- magnesium zinc oxide (Mg3ZnO4) (space group R-3m), +1% [11-20] uniaxial strain, lateral dimensions fixed: DFT (PBE) lowest zone-centre optic mode frequency (negative when imaginary) 109.5 cm-1
- MnS (space group Cmc21), -1.5% uniaxial strain along [100]: DFT (PBEsol) cell length a 3.762 angstrom, cell length b 6.450 angstrom, cell length c 6.359 angstrom, mass density 3.744 g/cm3, average nearest-neighbor distance 2.313 angstrom, d_min(S–first shell) 2.313 angstrom [lab value: unstrained MnS (Fm-3m): density = 4 g/cm³]
- yttrium tantalum niobium oxide (Y2TaNbO8) (space group C2), +3% uniaxial strain parallel to [010]: PW91 cell volume per atom 12.8 Å³ per atom
- indium orthoniobate (space group P-4m2): PBE0@PBE calculated band gap Eg 4.68 eV
- FeCoNi intermetallic (space group P2/m), +0.8% uniaxial strain parallel to [001]: DFT (PBE) cell volume per atom 11.2 Å³ per atom
- Nb3WCo12 intermetallic (space group P4/mmm): revPBE density of states N(E) averaged over approximately EF ± 0.4 eV 0.989 states/eV per atom
- Ge2PbTe3 (space group P-3m1): PW91 (remark: doubtful: it includes the strain energy of another functional's geometry) formation enthalpy -0.17 eV per atom
- molybdenum (space group Im-3m): WC density of states N(E) averaged over approximately EF ± 0.2 eV 0.622 states/eV per atom, mean magnitude of the group velocity on the Fermi surface 7.964 10⁵ m/s, Voigt–Reuss–Hill shear modulus 124.7 GPa, VRH-averaged elastic modulus E 325.2 GPa, elastic tensor component C11 486.3 GPa, elastic tensor component C12 171.2 GPa [lab value: shear modulus = 120 GPa (polycrystal, arc-cast), Young's modulus = 324 GPa (bcc, 298 K), C11 = 460 GPa (single crystal, 293 K, ultrasonic), C12 = 172 GPa (bcc, single crystal, 300 K, adiabatic)]